| formula | space group | system | theory | remark | result | expt. |
|---|---|---|---|---|---|---|
| wurtzite CdSe | P63mc | +1% uniaxial strain along [0001], other dimensions held | GLLB-SC | - | calculated smallest valence-to-conduction band gap at the same k-point 1.318 eV | unstrained CdSe (P63mc): band gap = 1.74 eV (300 K) |
| MnMoAs2Cl2 | Cm | +2.4% biaxial strain in the (001) plane | rev-vdW-DF2 | - | largest As–ligand distance in the first coordination shell 2.730 Å; strain perpendicular to the (001) plane -3.740 % | - |
| TiO2 | P6222 | - | HSE06 | - | calculated band-gap energy 5.06 eV | TiO2 (anatase, I41/amd): band gap = 3.2 eV (bulk value) |
| Sc2PBr2Cl | Pmmm | +1% biaxial strain in the (010) plane | PET-OMat-S (machine-learned potential) | - | cell volume per atom 25.3 Å^3/atom | - |
| Ca2ZrTiO6 | Fm-3m | - | vdW-DF | - | cell volume per atom 13.2 Å^3/atom | - |
| CsCl-type LiAu | Pm-3m | +4.5% shear strain between [001] and [110] | r2SCAN+rVV10 | - | density of states N(E) averaged over approximately EF ± 0.2 eV 0.227 states/eV per atom; strain-induced change in total energy 4.830 meV atom⁻¹; shearing stress (τ) 2.241 GPa | - |
| InSbSeTe2 | - | ultrathin sheet | WC | doubtful | electron affinity 4.88 eV | - |
| Ta3VTe8 | P3m1 | - | revTPSS | - | net magnetic moment μ 0.06 μB/atom | - |